DFT results

Task: estimate the SevenNet-0 (machine-learned potential) result for rhombohedral YLuSc2O6 in R3, rhombohedral.
Answer: shear modulus (Hill average) 67.39 GPa, Young's modulus (Hill average) 171.9 GPa, elastic constant C11 276.9 GPa, elastic constant C12 114.3 GPa, elastic constant C13 63.36 GPa and elastic constant C33 168.4 GPa

Task: estimate the DFT (LDA) result for Sn substituting for P in InP in Imm2 (under -1.2% of biaxial strain in the (110) plane, 1 in 16) (remark: doubtful: it includes the strain energy of another functional's geometry).
Answer: substitution energy 1.59 eV

Q: What does DFT-PBEsol give for a neutral vacant Ni site in cubic ZrNi2 in Fd-3m, cubic (24-atom supercell)?
A: The mean outward shift of the defect site's first shell of neighbours is -0.033 Å and the largest shift of a host atom is 0.035 Å.

Task: estimate the DFT-PBE result for a neutral vacant Nb site in orthorhombic FeNbO4 in Cmmm, orthorhombic (36-atom supercell).
Answer: mean outward shift of the defect site's first shell of neighbours 0.206 Å and largest shift of a host atom 0.316 Å

Task: estimate the DFT-PBE result for monoclinic NaBiZrTiO6 in Cm, monoclinic.
Answer: energy of mixing from NaBiTi2O6 and NaBiZr2O6 in the C2/m structure 2.163 meV/atom

Q: What does DFT (LDA) give for the monoclinic ScInN2(010) surface in C2/m, monoclinic (4.9 Å thick film)?
A: The theoretical band gap is 0.00 eV.

Q: What does DFT (LDA) give for the monoclinic GaAlO3(100) surface in C2/m, monoclinic (17.3 Å thick film)?
A: The ionization potential is 7.05 eV.

Task: estimate the DFT-PBEsol result for the orthorhombic Ni2SiGe(010) surface in Pmc2_1, orthorhombic (11.3 Å thick film).
Answer: surface energy 2.27 J/m2